First-principles data

Q: What does r²SCAN+rVV10 give for a C atom (in CH3; bonded to 3 H, and to Si of the surface) of reacted CH2 (turned into CH3 (with H from the slab, on Si)) on H/Si(100)-(2×1) (1 ML, one H per dimer atom) (coverage 0.85 per nm²) (remark: other products may be lower)?
A: The bond length C-H is 1.09 Å, the bond length C-Si (to the surface) is 1.89 Å and the height above the adsorbate-free surface's top heavy atom is 1.8 Å.

Q: What does r²SCAN+rVV10 give for (2,4-dimethylpentadienyl)(ethylcyclopentadienyl)ruthenium adsorbed on a full inhibitor layer of pyridine (bound by pyridine → pyridine*; 2.5 per nm²) on bare Ru(0001) (1.57 nm² cell) (remark: not checked against measurements)?
A: The molecular adsorption energy (negative if bound) is -0.88 eV.

Task: estimate the r2SCAN result for an In atom (bonded to 5 O and 1 H; to 6 O without the defect; 2.06 Å from the defect) at an O vacancy holding one H (charge +1; as H on metal; the missing O was bonded to 2 In and 1 Zn; nearest metals Zn at 1.8 Å, In at 2.1 Å, In at 2.1 Å, Ga at 3.3 Å and Zn at 3.5 Å) in amorphous InGaZnO4 (cooled at 3 K/ps) (remark: not checked against measurements; a learned potential made the glass; without the cell's charged background, about 0.2 eV higher per unit of positive charge; with the core hole its sign may differ).
Answer: initial-state In 1s binding-energy shift (relative to its element's mean in the defect-free film) 0.48 eV and initial-state In 1s binding-energy shift (relative to the same atom without the defect) 0.68 eV

Q: What does r²SCAN with HSE06 band edges give for a chromium-on-germanium substitution in zinc blende GeSi (remark: unreliable, as a larger cell changes the relaxation energy greatly; this method missed its lab check on levels)?
A: The mean phonon energy (hole capture at charge -1) is 26 meV.

Q: What does r2SCAN give for a fluorine-on-oxygen substitution in monoclinic ZrO2 [P21/c] (in its lowest form at each charge) (remark: not checked against measurements)?
A: The relaxation volume (charge +1, Fermi level at the valence band top) is -0.4 Å³, the relaxation volume (charge +1, Fermi level at the conduction band bottom) is -0.3 Å³, the slope of the formation energy with tensile biaxial strain in the (001) plane (charge +1, Fermi level at the valence band top) is 15 meV/% and the slope of the formation energy with tensile strain under uniaxial stress along [100] (charge +1, Fermi level at the valence band top) is 30 meV/%.

Task: estimate the r2SCAN result for C on Si's site in beta-Si3N4 [P63/m].
Answer: distance from the C atom to its nearest neighbour, N (charge +1) 1.51 Å, displacement of the C atom from the lattice site (charge +1) 0.10 Å, distance from the C atom to its nearest neighbour, N (charge 0) 1.52 Å, displacement of the C atom from the lattice site (charge 0) 0.03 Å, distance from the C atom to its nearest neighbour, N (charge -1) 1.44 Å and displacement of the C atom from the lattice site (charge -1) 0.50 Å

Q: What does LAK give for 6R-CaSi2 (remark: not checked against measurements)?
A: The ballistic conductance per area (across the (0001) plane) is 0.0888 ×10¹⁵ S/m², the ballistic conductance per area (across the (10-10) plane) is 0.157 ×10¹⁵ S/m², the ballistic conductance per area (across the (11-20) plane) is 0.157 ×10¹⁵ S/m², the ballistic conductance per area (across the (10-11) plane) is 0.158 ×10¹⁵ S/m² and the ballistic conductance per area (mean over all planes) is 0.144 ×10¹⁵ S/m².

Task: estimate the rev-vdW-DF2 result for the reaction CH4* → CH3* + H* on Al-terminated γ-TiAl(110) (remark: this method missed its lab check).
Answer: activation barrier from the adsorbed reactant 1.50 eV and energy of the transition state relative to the gas-phase reactant 1.39 eV

Q: What does HSE06-D3(BJ)//r²SCAN+rVV10 with a ωB97M-V cluster correction give for the etch step (*O)2SiF2 + COF2(g) → (*O)SiF3 + *OCOF (COF2 breaking the Si-O back bond; once the site has reacted with 1 HF) on α-cristobalite SiO2(101) surface with a coverage of 4.9 F/nm² (1.63 nm² cell) (remark: not checked against measurements)?
A: The adsorption energy before reaction (negative if bound) is -0.22 eV and the reaction energy (from the separated reactants to the product) is -0.07 eV.

Task: estimate the r²SCAN+rVV10 result for a 5-atom Ti cluster on Mo(110) (unreacted with the surface) (remark: this method missed its lab check).
Answer: energy of the heaped or upright form less the flat-lying form 1.76 eV

Q: What does r2SCAN give for an O monovacancy next to 2 La substituted for 2 Hf near the interface of amorphous In2O3 capped with amorphous HfO2 (1.0 Å into the amorphous HfO2 from interface 1) (remark: one site in one model; a lower structure may be missing; not checked against measurements)?
A: The passivation reaction energy (negative if exothermic) exchanging atoms with double hcp La and hcp Hf (Fermi level at mid-gap of amorphous In2O3) is 5.44 eV.

Q: What does PBEsol give for a 5-atom Cu cluster on hydroxylated monoclinic HfO2(-111), with 2.3 terminal OH and 2.3 bridging OH per nm² (unreacted with the surface) (remark: the same calculation in r2SCAN+rVV10 missed its lab check; the flat form isn't level)?
A: The energy of the heaped or upright form less the flat-lying form is 0.28 eV.

Task: estimate the PBEsol ΔSCF on r²SCAN geometries result for the vacancy–fluorine complex (V_{O}–F_{O}) in B1 MgO (charge +1, atom: O with 6 Mg at 2.08 to 2.14 Å, 3.0 Å from the defect) (remark: such values missed their lab check).
Answer: core-level O 1s binding-energy shift (relative to the perfect crystal) 0.34 eV

Task: estimate the a collision-limit estimate on CCSD(T)//PBE0-D3(BJ) result for the gas-phase reaction Rh(iPr-amd)(CO)2 → Rh(CO)2 + iPr-amd (iPr-amd: N,N'-diisopropylacetamidinato) (remark: not checked against measurements).
Answer: log10 of an upper bound on the high-pressure rate constant in s⁻¹ (200 °C) -24.5, log10 of an upper bound on the high-pressure rate constant in s⁻¹ (300 °C) -16.5 and log10 of an upper bound on the high-pressure rate constant in s⁻¹ (400 °C) -10.9

Q: What does r2SCAN give for an isolated 1.16 nm thick (100) slab of Nb [Im-3m] (7 atomic layers) (remark: this method missed its lab check on elements' work functions)?
A: The work function is 3.49 eV.

Task: estimate the a collision-limit estimate on r²SCAN-D4//PBE0-D3(BJ) result for the gas-phase reaction MoOF4 → MoOF3 + F (remark: not checked against measurements).
Answer: log10 of an upper bound on the high-pressure rate constant in s⁻¹ (200 °C) -32.3, log10 of an upper bound on the high-pressure rate constant in s⁻¹ (300 °C) -23.4 and log10 of an upper bound on the high-pressure rate constant in s⁻¹ (400 °C) -17.2

Task: estimate the r²SCAN-D4//ωB97X-D3(BJ) result for the gas-phase dissociative ionization e⁻ + IrCp(thf) → IrCp + THF⁺ + 2 e⁻ (thf: tetrahydrofuran) (remark: not checked against measurements; a ground state's spin is unsure).
Answer: thermochemical threshold energy at 0 K 10.15 eV

Q: What does scalar-relativistic r²SCAN give for an isolated neutral V–I atom pair (lowest electronic state found, positive if the I end is positive)?
A: The dipole moment (0.3 Å apart) is 1.99 D, the dipole moment (0.35 Å apart) is 1.67 D, the dipole moment (0.4 Å apart) is -0.96 D, the dipole moment (0.45 Å apart) is -2.33 D, the dipole moment (0.5 Å apart) is -1.37 D and the dipole moment (0.6 Å apart) is -0.94 D.

Task: estimate the TASK on r²SCAN geometries result for β-Ga2O3 (C2/m) with Sb on 4.17% of the Ga sites (1.6×10²¹ cm⁻³) (periodic array of neutral dopants, site beside 6 O, at the undoped r2SCAN lattice, site symmetry m, no spin-orbit coupling) (remark: not checked against measurements; another form is close in energy, and other methods may prefer it; the conduction band edge is ill-defined).
Answer: shift on doping of the lowest level into which the conduction band edge splits -1.673 eV, spectral weight of the lowest level into which the conduction band edge splits 32 %, shift on doping of the second-lowest level into which the conduction band edge splits 0.469 eV and spectral weight of the second-lowest level into which the conduction band edge splits 66 %

Task: estimate the rev-vdW-DF2//r²SCAN+rVV10 result for SiMe3(NMe2) adsorbed on bare α-Al2O3(0001) (coverage 0.73 per nm², intact) (remark: not checked against measurements).
Answer: adsorption energy (negative if bound) -2.15 eV

Q: What does PBE0-D3(BJ) give for the gas-phase reaction V(NtBu)(NMe2)3 → V(NtBu)(NMe2)2 + NMe2?
A: The V-N distance to the leaving ligand in the reactant is 1.873 Å, the total Wiberg-Mayer bond order to the leaving ligand is 0.84, the relaxed force constant of the bond that breaks is 310 N/m, the Bader charge on the leaving ligand in the reactant is -0.49 e and the electronic dissociation energy to unrelaxed fragments is 325 kJ/mol.

Q: What does PW6B95-D3(BJ) on a saddle from the learned potential OrbMol-v2 give for the gas-phase oxidative addition TaHCp2 + H2 → TaH3Cp2 (remark: not checked against measurements; DFT didn't confirm this saddle; strong spin-orbit coupling is left out)?
A: The transition-state electronic energy relative to the separated reactants (triplet path) is 253.8 kJ/mol.

Q: What does B2GP-PLYP-D3(BJ)//ωB97X-D3(BJ) give for the gas-phase dissociative electron attachment e⁻ + GeEtCl → GeEt⁻ + Cl (remark: not checked against measurements)?
A: The thermochemical threshold energy at 0 K is 3.34 eV.

Task: estimate the rev-vdW-DF2 result for the Co(CO) adsorbate on the Co/Si-terminated CoSi(100) facet.
Answer: net Bader charge on the adsorbate -0.52 e, work function change on adsorption (one adsorbate per 1.17 nm²) 0.18 eV and highest harmonic wavenumber of the adsorbate 1811 cm-1

Q: What does rev-vdW-DF2 give for an ordered monolayer of the thiol C4H10S (R-SH → RS* + ½ H2, R = butyl) on adsorbate-free Rh(111) surface (remark: not checked against measurements; a small difference, which magnifies errors)?
A: The reaction energy per added molecule (on going from 4.02 to 4.60 per nm², negative if favourable) is -1.9 eV and the reaction energy per added molecule (on going from 4.60 to 5.36 per nm², negative if favourable) is -1.5 eV.

Task: estimate the HSE06 result for CaAuIn [Pnma] (r2SCAN structure, axes b < a < c).
Answer: ballistic conductance per area (across the (001) plane) 0.353 ×10¹⁵ S/m², ballistic conductance per area (across the (100) plane) 0.263 ×10¹⁵ S/m², ballistic conductance per area (across the (010) plane) 0.390 ×10¹⁵ S/m², ballistic conductance per area (across the (110) plane) 0.364 ×10¹⁵ S/m², ballistic conductance per area (across the (101) plane) 0.322 ×10¹⁵ S/m² and ballistic conductance per area (across the (011) plane) 0.391 ×10¹⁵ S/m²

Task: estimate the r2SCAN result for W [Im-3m] (in shear on (001) along [100], other stresses relaxed).
Answer: distance between the W-W neighbours that the load stretches most (at 28% shear strain) 3.107 Å

Task: estimate the r²SCAN+rVV10 result for the (010) surface of NiSi (indexed in Pnma with b as the shortest axis), initially clean, following adsorption of 10.6 hydrogen atoms per nm² (1.13 nm² cell) (remark: a rebuilt layer, which a real surface needn't reach; from a provisional projection; the starting surface has a lower form).
Answer: mean ICOHP of the intact back bonds to Ni, Si before the modification (surface Si bonded to 1 H of the added atoms) -2.22 eV and mean ICOHP of the intact back bonds to Ni, Si after the modification (surface Si bonded to 1 H of the added atoms) -2.25 eV

Task: estimate the r2SCAN result for V-substituted orthorhombic Pca2_1 ZrO2 (V on 12.5% of cation sites) compensated by vacancies on 3.12% of cation sites (stress-free, one quasi-random Zr27V4O64 cell) (remark: not checked against measurements; uncertain, as one strain is very soft).
Answer: Hill bulk modulus 155 GPa and Hill shear modulus 71 GPa

Q: What does ωB97X-D3(BJ) give for gaseous TaEtCl4 (name: tetrachloro(ethyl)tantalum)?
A: The zero-point energy is 1.930 eV.

Task: estimate the r2SCAN result for the silicon adatom on the C40 TaSi2(11-20) face terminated by both silicon and tantalum (ideal cut, lowest-energy termination) (remark: not checked against measurements; this ideal face wouldn't be stable in equilibrium).
Answer: Vineyard attempt frequency (along [001]) 25 THz and magnitude of the saddle's imaginary frequency (along [001]) 3.3 THz

Q: What does r2SCAN give for an In atom (neighbours O at 2.10, 2.10, 2.12, 2.18 and 2.25 Å; H at 2.44 Å; nearest metal Ga at 3.25 Å; 2.44 Å from the defect) at interstitial H (charge 0; as H on metal; nearest metals Zn at 1.8 Å, In at 2.4 Å, Ga at 2.7 Å, In at 3.0 Å and Ga at 3.1 Å) in non-crystalline In–Ga–Zn oxide with [In]:[Ga]:[Zn] = 10:1:1 (remark: a learned potential made the glass; this form is never the stable one in HSE06)?
A: The net s spin on the atom (in its PAW sphere) is -0.004 electrons, the net p spin on the atom (in its PAW sphere) is -0.004 electrons and the net d spin on the atom (in its PAW sphere) is 0.002 electrons.